DFT results

crystal & symmetry & system & functional & near-Fermi-level density of states (DOS, window half-width ≈ 0.2 eV) [states/eV per atom] \\
\hline
rhombohedral nickel monoaluminide & R$\bar{3}$m, no. 166 & (11$\bar{2}$0) face, t$_{film}$ = 8.2 Å & optB88-vdW & 0.583 \\